First-principles data

| Formula | Symmetry | Method | Result |
|---|---|---|---|
| B1 ScP | - | DFT-PBEsol | density of states N(E) averaged over approximately E_F ± 0.2 eV 0.131 states/eV per atom; polycrystalline shear modulus in the Voigt-Reuss-Hill approximation 67.13 GPa; isotropic Young's modulus in the Voigt–Reuss–Hill (VRH) scheme 166.1 GPa; elastic stiffness coefficient c11 242.5 GPa; elastic stiffness coefficient c12 36.47 GPa; elastic stiffness coefficient c44 50.07 GPa |
| YO | F-43m, #216 | SCAN | density of states N(E) averaged over approximately E_F ± 0.2 eV 0.738 states/eV per atom; ⟨v_F⟩ 4.003 10⁵ m/s |